Computed values

Compound, Space group, Functional, Remark, net magnetic moment μ [Bohr magnetons per atom]
cubic Au3Bi4Y3, I-43d, r²SCAN, -, 0.0
monoclinic BN3Ti6, P21/m, r²SCAN, -, 0.0
tetragonal Co5Fe4, I4/mmm, r²SCAN+rVV10, -, 2.3
orthorhombic N5Ta3, -, r²SCANh, -, 0.0
Ag2AlF7Zn weberite, -, r²SCAN+rVV10, -, 0.0
LiBi, P4/mmm, r²SCAN+rVV10, -, 0.0
orthorhombic B4CaNb, Pbam, r²SCAN, -, 0.0
trigonal ordered Rb0.25Na0.75Ag2, P3m1, r²SCAN, -, 0.0
monoclinic CdGeO3, C2/c, r²SCAN, -, 0.0
trigonal AsCrO6Sn, P312, r²SCAN+U, -, 0.0
hexagonal Np3Si5, P-62m, r²SCAN, -, 0.0
tetragonal Co15Ge16Mg16Pb, I-42m, r²SCAN, the magnetic order is undecided, 0.0
rhombohedral Cu16InLa15O48, R3, r²SCAN+U, -, 0.0
tetragonal Ba4In2O, I41/amd, r²SCAN+rVV10, -, 0.0
rhombohedral Co10CrMn4Si5, R-3m, r²SCAN, -, 1.2
rhombohedral GeK2O6Te, R3, HSE06, -, 0.0